DFT results

When H2 adsorbed on amorphous SiO2 (4.1 OH per nm²) with Ru(tmm)(CO)3 chemisorbed as O-Ru(CO)3(tmm·H)* via H transfer from O-H* to the tmm ligand (A = 1.45 nm² per cell) is calculated with r2SCAN+rVV10 (remark: one patch of a glass that a learned potential made; the slab has a lower form), the shortest H–O distance between the molecule and the surface (H in the molecule, O in the surface) is 2.54 Å and the net Bader charge on the adsorbed molecule is 0.00 e.